r2SCAN + T-matrix and Boltzmann transport run on 4H-carborundum (space group P63mc, #186), vacant Si lattice site, polytype 4H, cubic (k) Si site, charge state +2, N_def = 1E20 cm^-3, direction-averaged, carrier scattering of phonons omitted (remark: this method missed its lab check on dopants that give free carriers; the defect's scattering is probably a little low; the change in the bonds probably reaches beyond the atoms calculated; rough, as its electronic state depends on the k-points; a lower structure may have been missed; this charge state may not be the stable one; sensitive to a small gap between the defect's levels) finished: phonon thermal conductivity at 300 K with mean free paths limited to 20 nm by boundary scattering = 20.8 W/m-K, phonon thermal conductivity at 300 K with mean free paths limited to 100 nm by boundary scattering = 38.4 W/m-K, phonon thermal conductivity at 300 K with mean free paths limited to 1000 nm by boundary scattering = 65.7 W/m-K
r2SCAN + T-matrix and Boltzmann transport run on IGZO (space group R3m, #160), tungsten substitutional on zinc, ordered cell, q = +4, no phonon-electron scattering, n_def = 1e20 cm⁻³, isotropic average (remark: this method missed its lab check on dopants that give free carriers; the defect's scattering is probably a little low; the real, disordered material conducts heat much less well) finished: lattice thermal conductivity at 300 K with defect scattering from force-constant changes only = 16.6 W/m-K
PBEsol (partly with r2SCAN force constants) + T-matrix and Boltzmann transport run on wurtzite ZnO (space group P63mc), Ge on Zn's site, charge +2, no free-carrier scattering, 1e20 defects/cm³, averaged over directions (remark: the same calculation in r2SCAN missed its lab check on dopants that give free carriers; the defect's scattering is probably a little low) finished: lattice thermal conductivity at 300 K with defect scattering from force-constant changes only = 36.5 W/m-K
HSE06 (partly with r2SCAN force constants) + T-matrix and Boltzmann transport run on bixbyite indium sesquioxide, scandium substitutional on indium, C2 site of the In sublattice, no net charge, 1x10^20 defects per cm^3 (remark: the same calculation in r2SCAN missed its lab check) finished: lattice thermal conductivity κL at 300 K in the mass-only approximation for defect scattering = 12.4 W/m-K, lattice thermal conductivity at 300 K with defect scattering from force-constant changes only = 12.7 W/m-K
PBEsol (partly with r2SCAN force constants) + T-matrix and Boltzmann transport run on cubic diamond (carbon), substitutional ruthenium atom, charge state q = 0 (remark: the same calculation in r2SCAN missed its lab check; from a small supercell, whose images affect the defect strongly) finished: lattice thermal conductivity at 300 K for a defect concentration of 1 × 10¹⁷ cm⁻³ = 2280 W/m-K, κL at 300 K with 1 × 10¹⁸ defects/cm³ = 2140 W/m-K, 300 K lattice thermal conductivity at a defect density of 1E19 cm-3 = 1530 W/m-K, κ_latt(300 K) at a defect concentration of 1×10²⁰ cm⁻³ = 537 W/m-K
PBEsol (partly with r2SCAN force constants) + T-matrix and Boltzmann transport run on sapphire (aluminium oxide), carbon substitutional on aluminum, charge state +1, off-center C, free-carrier scattering neglected, defect concentration 1×10²⁰ cm⁻³ (remark: the same calculation in r2SCAN missed its lab check on dopants that give free carriers; the defect's scattering is probably a little low) finished: in-plane (⊥ c) lattice thermal conductivity at 300 K = 28.1 W/m-K, κL ∥ c at 300 K = 28.1 W/m-K
HSE06 (partly with r2SCAN force constants) + T-matrix and Boltzmann transport run on zinc-blende indium(III) arsenide (space group F-43m, #216), oxygen substitutional on arsenic, defect charge +1, concentration 1e20 cm⁻³, carrier-phonon scattering not included (remark: the same calculation in r2SCAN missed its lab check on dopants that give free carriers) finished: lattice thermal conductivity κL at 300 K in the mass-only approximation for defect scattering = 24.5 W/m-K
r2SCAN + T-matrix and Boltzmann transport run on α-Ga2O3 (space group R-3c), As on O's site, charge -1, no free-carrier scattering, averaged over directions (remark: this method missed its lab check on dopants that give free carriers; the defect's scattering is probably a little low) finished: lattice thermal conductivity at 300 K for a defect concentration of 1 × 10¹⁷ cm⁻³ = 16.3 W/m-K, κL at 300 K with 1 × 10¹⁸ defects/cm³ = 16.2 W/m-K, 300 K lattice thermal conductivity at a defect density of 1E19 cm-3 = 15.4 W/m-K, κ_latt(300 K) at a defect concentration of 1×10²⁰ cm⁻³ = 11.4 W/m-K, lattice thermal conductivity κL (300 K, 1e21 defects/cm³) = 5.62 W/m-K
r2SCAN + T-matrix and Boltzmann transport run on diamond cubic Si (space group Fd-3m), Au on Si's site, charge +1, no free-carrier scattering, 1e20 defects/cm³ (remark: this method missed its lab check on dopants that give free carriers; rough, as its electronic state depends on the k-points; rough, as an atom is too loosely held to be harmonic; sensitive to a small gap between the defect's levels) finished: phonon thermal conductivity at 300 K with mean free paths limited to 20 nm by boundary scattering = 11.6 W/m-K, phonon thermal conductivity at 300 K with mean free paths limited to 100 nm by boundary scattering = 19.0 W/m-K, phonon thermal conductivity at 300 K with mean free paths limited to 1000 nm by boundary scattering = 23.2 W/m-K
HSE06 (partly with r2SCAN force constants) + T-matrix and Boltzmann transport run on cubic boron monoarsenide (space group F-43m, #216), interstitial zinc atom, defect charge +2, concentration 1e20 cm⁻³, carrier-phonon scattering not included (remark: the same calculation in r2SCAN missed its lab check on dopants that give free carriers) finished: lattice thermal conductivity κL at 300 K with the defect modeled as a massless force-constant perturbation = 186 W/m-K
HSE06 (partly with r2SCAN force constants) + T-matrix and Boltzmann transport run on zinc-blende boron monophosphide (space group F-43m, #216), carbon substitutional on boron, defect charge +1, concentration 1e20 cm⁻³, carrier-phonon scattering not included (remark: the same calculation in r2SCAN missed its lab check on dopants that give free carriers) finished: phonon thermal conductivity at 300 K with mean free paths limited to 20 nm by boundary scattering = 34.6 W/m-K, phonon thermal conductivity at 300 K with mean free paths limited to 100 nm by boundary scattering = 107 W/m-K, phonon thermal conductivity at 300 K with mean free paths limited to 1000 nm by boundary scattering = 284 W/m-K
PBEsol (partly with r2SCAN force constants) + T-matrix and Boltzmann transport run on wurtzite aluminium nitride (space group P63mc, #186), interstitial arsenic atom, defects of charge -1 at 1×10²⁰ cm⁻³, no scattering by free electrons or holes, mean over crystal directions (remark: the same calculation in r2SCAN missed its lab check on dopants that give free carriers; the defect's scattering is probably a little low; rough, as an atom is too loosely held to be harmonic) finished: phonon thermal conductivity at 300 K with mean free paths limited to 20 nm by boundary scattering = 22.6 W/m-K, phonon thermal conductivity at 300 K with mean free paths limited to 100 nm by boundary scattering = 38.7 W/m-K, phonon thermal conductivity at 300 K with mean free paths limited to 1000 nm by boundary scattering = 50.1 W/m-K
PBEsol (partly with r2SCAN force constants) + T-matrix and Boltzmann transport run on α-gallium(III) nitride, fluorine substitutional on nitrogen, defect charge +2, concentration 1e20 cm⁻³, carrier-phonon scattering not included (remark: the same calculation in r2SCAN missed its lab check on dopants that give free carriers; the defect's scattering is probably a little low) finished: in-plane (⊥ c) lattice thermal conductivity at 300 K = 116 W/m-K, κL ∥ c at 300 K = 107 W/m-K
r2SCAN + T-matrix and Boltzmann transport run on cubic boron nitride, interstitial oxygen atom, electrically neutral, 1x10^20 defects/cc (remark: this method missed its lab check) finished: phonon thermal conductivity at 300 K with mean free paths limited to 20 nm by boundary scattering = 57.1 W/m-K, phonon thermal conductivity at 300 K with mean free paths limited to 100 nm by boundary scattering = 141 W/m-K, phonon thermal conductivity at 300 K with mean free paths limited to 1000 nm by boundary scattering = 256 W/m-K
r2SCAN + T-matrix and Boltzmann transport run on MgO (space group Fm-3m), N on O's site, charge -1, no free-carrier scattering, 1e20 defects/cm³ (remark: this method missed its lab check on dopants that give free carriers; the defect's scattering is probably a little low) finished: lattice thermal conductivity at 300 K with defect scattering from force-constant changes only = 51.1 W/m-K
HSE06 (partly with r2SCAN force constants) + T-matrix and Boltzmann transport run on zinc-blende indium(III) phosphide, antimony substitutional on indium, electrically neutral, 1x10^20 defects/cc (remark: the same calculation in r2SCAN missed its lab check; from a small supercell, whose images affect the defect strongly; the force constants are rough) finished: lattice thermal conductivity κL at 300 K in the mass-only approximation for defect scattering = 70.6 W/m-K, lattice thermal conductivity at 300 K with defect scattering from force-constant changes only = 18.4 W/m-K